Computed values

We ran r2SCAN with half a core hole on an O atom (neighbours In at 2.06 Å (which has 6 O), In at 2.06 Å (7 O), In at 2.08 Å (6 O)) in amorphous indium gallium oxide with an atomic In:Ga ratio of 2:1 (defect-free, quenched sample 7, 1 eV broadening, energy scale calibrated to ZnO's measured peak) (remark: such values missed their lab check; a learned potential made the glass) and found that its X-ray absorption peak energy Ep (O K edge, 5th of 5 peaks) is 546.4 eV.